Simulation summary

Formula & Space group & System & Theory & Remark & Result \\
\hline
MoSi2 & I4/mmm, no. 139 & cleavage through a sheet of Co on Mo sites in the (001) plane, C11b structure with 2.44 Co atoms per nm² (equivalently 1 per 4 2D primitive cells), neutral cell, separation between planes 1.33 Å apart, both cleavage faces terminated by Si & r²SCAN & - & largest local moment μ_max for a cleavage gap opened by 2.2 Å without relaxation 1.37 Bohr magnetons; maximum atomic moment m_max in the large-separation limit of rigid cleavage 1.43 Bohr magnetons \\
Os2Al3 & I4/mmm, no. 139 & free-standing 1.34 nm diameter [100] nanowire, 32-atom Al19Os13 repeat unit & PBEsol on rescaled r2SCAN geometries & functionals differ widely on its moments; its moments gain little, and may vanish with more k-points & highest atom-resolved magnetic moment 0.00 Bohr magnetons \\
MoP & P-6m2, no. 187 & free-standing 1.13 nm thick (11-20) film, 7-atomic-layer slab, ordered H adsorption on the top side at a coverage of 5.6 × 10¹⁴ atoms/cm² & PBEsol on rescaled r2SCAN geometries & functionals differ widely on its moments & highest atom-resolved magnetic moment 0.21 Bohr magnetons; minimum atomic magnetic moment m_min (negative when opposite to the largest moment) 0.00 Bohr magnetons; net magnetic moment per 15-atom cell (sum of atomic moments) 0.41 Bohr magnetons \\
NbAs & I41md & free-standing 0.68 nm thick (112) film, 6 atomic layers, unlike faces with the top one Nb-terminated, with 3.2 O atoms/nm² adsorbed in an ordered layer on the top face & RPBE on rescaled r2SCAN geometries & functionals differ widely on its moments; another spin state competes & highest atom-resolved magnetic moment 0.17 Bohr magnetons; minimum atomic magnetic moment m_min (negative when opposite to the largest moment) -0.01 Bohr magnetons; net magnetic moment per 13-atom cell (sum of atomic moments) 0.34 Bohr magnetons \\